DFT results

- Sc4RuCo (I422, #97): HSE03 density of states within about 0.4 eV of the Fermi level 0.772 states/eV per atom
- Pt4PdNi3Ge8 (Cm, #8): HSE density of states within about 0.4 eV of the Fermi level 0.214 states/eV per atom
- TaMn2Ge (P4/mmm, #123), gallium-for-germanium substitution, x_Ga = 25%: HSE density of states within about 0.4 eV of the Fermi level 0.424 states/eV per atom, spin polarisation near the Fermi level -26.59 %, net spin moment of the cell 9.533 μB, largest spin moment on one atom 1.795 μB
- PtGaGe (F-43m, #216), neutral germanium-on-gallium antisite, 24 atoms per supercell: r²SCAN density of states within about 0.4 eV of the Fermi level 0.279 states/eV per atom
- HfNb2Mo (P4/mmm), Cr substituting for Nb, 1 in 16: HSE density of states within about 0.4 eV of the Fermi level 0.889 states/eV per atom
- Y2Co2Ga (P4/mbm, #127), neutral native cobalt interstitial, 30 atoms per supercell: r²SCAN density of states within about 0.4 eV of the Fermi level 0.731 states/eV per atom, spin polarisation near the Fermi level -29.44 %, net spin moment of the cell 12.77 μB, largest spin moment on one atom 1.614 μB
- BaAuO2 (P63/mmc, #194), nitrogen-for-oxygen substitution, substituted fraction x = 1/16: HSE (remark: doubtful: the cells may be in different spin or electronic states, so their differences needn't come from the stated change) density of states within about 0.4 eV of the Fermi level 0.806 states/eV per atom
- Hf3B2Bi (P63/mmc, #194), neutral bismuth vacancy, 36 atoms per supercell: HSE density of states within about 0.4 eV of the Fermi level 0.285 states/eV per atom
- Hf4SSe5Te2 (P3m1, #156), neutral tellurium-on-selenium antisite (site 2 of 5), 36 atoms per supercell: r2SCAN+D3(BJ) density of states within about 0.4 eV of the Fermi level 0.184 states/eV per atom
- Nb3V8Al (P3m1, #156), tantalum-for-vanadium substitution (site 2 of 4), substituted fraction x = 1/24: r2SCAN+SOC density of states within about 0.4 eV of the Fermi level 1.073 states/eV per atom
- La4SnAsS2 (P2/m, #10): N12 density of states within about 0.4 eV of the Fermi level 0.516 states/eV per atom
- Ni6Cu3Sn2Sb (P-3m1), Au substituting for Ni (next to 4 Cu, 1 Sb and 3 Sn), 1 in 24: HSE density of states within about 0.4 eV of the Fermi level 0.356 states/eV per atom
- MAX-phase Ti2GaC: mBEEF density of states within about 0.4 eV of the Fermi level 0.364 states/eV per atom
- Y8CN3 (R-3m, #166), hafnium-for-yttrium substitution (next to 3 N), substituted fraction x = 1/32: r2SCAN+SOC density of states within about 0.4 eV of the Fermi level 0.679 states/eV per atom
- ZrSnS3Se (Cm, #8): r²SCAN density of states within about 0.4 eV of the Fermi level 0.119 states/eV per atom
- Co3NiCu3 (R3m, #160): GGA-PBEsol density of states within about 0.4 eV of the Fermi level 0.950 states/eV per atom, spin polarisation near the Fermi level -61.18 %, largest spin moment on one atom 1.638 μB
- La3Rh2In3 (P31m): r2SCAN+D3(BJ) density of states within about 0.4 eV of the Fermi level 0.701 states/eV per atom
- ordered Sn0.5Ge0.25Si0.25 (P63mc, #186), neutral silicon-on-tin antisite (next to 1 Si and 3 Sn), 32 atoms per supercell: HSE12s density of states within about 0.4 eV of the Fermi level 0.138 states/eV per atom
- Ta5W2CN6 (P3m1, #156): vdW-DF3-opt2 density of states within about 0.4 eV of the Fermi level 0.305 states/eV per atom
- Y4SnN2S (P-6m2, #187): mBEEF density of states within about 0.4 eV of the Fermi level 0.322 states/eV per atom
- Ag6Cu5Al (Amm2, #38), neutral copper vacancy (next to 4 Ag and 8 Cu), 36 atoms per supercell: HSE density of states within about 0.4 eV of the Fermi level 0.252 states/eV per atom
- Sc3Ga (Pm-3m, #221): HSE density of states within about 0.4 eV of the Fermi level 1.167 states/eV per atom, shear modulus (Hill average) 36.71 GPa, Young's modulus (Hill average) 93.08 GPa, elastic constant C11 101.7 GPa, elastic constant C12 49.36 GPa, elastic constant C44 46.04 GPa
- NbMo4Pt2Cu (P-4m2, #115), neutral niobium vacancy, 32 atoms per supercell: r²SCAN density of states within about 0.4 eV of the Fermi level 0.841 states/eV per atom
- UV2 (Fd-3m, #227): r2SCAN-L density of states within about 0.4 eV of the Fermi level 1.751 states/eV per atom